Calculated properties

Compound & System & Theory & Remark & Result \\
\hline
5-layer WSe$_2$ with AbA BaB AcA CbC BcB stacking & sites lettered from the bottom, anions in capitals & rev-vdW-DF2 & not checked against measurements & site-averaged electrostatic potential difference φ_2 − φ_1 (layers indexed bottom to top) 9.2 mV; site-averaged electrostatic potential difference φ_3 − φ_2 (layers indexed bottom to top) -52.3 mV; site-averaged electrostatic potential difference φ_4 − φ_3 (layers indexed bottom to top) -52.6 mV; site-averaged electrostatic potential difference φ_5 − φ_4 (layers indexed bottom to top) -10.8 mV \\
5-layer stack of MoS2 in AbA BcB CbC AcA CaC stacking & sites lettered from the bottom, anions in capitals & optB86b-vdW & not checked against measurements & site-averaged electrostatic potential difference φ_2 − φ_1 (layers indexed bottom to top) -50.2 mV; site-averaged electrostatic potential difference φ_3 − φ_2 (layers indexed bottom to top) 0.1 mV; site-averaged electrostatic potential difference φ_4 − φ_3 (layers indexed bottom to top) 57.8 mV; site-averaged electrostatic potential difference φ_5 − φ_4 (layers indexed bottom to top) -7.9 mV \\
a 3-layer stack of BN in Ab Ba Ab stacking & sites lettered from the bottom, anions in capitals & optB86b-vdW & not checked against measurements & site-averaged electrostatic potential difference φ_2 − φ_1 (layers indexed bottom to top) 22.5 mV; site-averaged electrostatic potential difference φ_3 − φ_2 (layers indexed bottom to top) -22.5 mV \\
4-layer stack of H-MoTe2 in AbA BcB CbC BaB stacking & sites lettered from the bottom, anions in capitals & DFT-LDA & not checked against measurements & site-averaged electrostatic potential difference φ_2 − φ_1 (layers indexed bottom to top) -51.3 mV; site-averaged electrostatic potential difference φ_3 − φ_2 (layers indexed bottom to top) -5.4 mV; site-averaged electrostatic potential difference φ_4 − φ_3 (layers indexed bottom to top) -77.3 mV \\